DFT results

CO2 adsorbed on Mo(111)
functional: detailed balance with unit sticking on RPBE//rev-vdW-DF2
remark: the same calculation in rev-vdW-DF2 missed its lab check on binding energies
log10 of the desorption rate constant in s⁻¹ at 200 °C: 2.6
log10 of the desorption rate constant in s⁻¹ at 300 °C: 5.0
log10 of the desorption rate constant in s⁻¹ at 400 °C: 6.6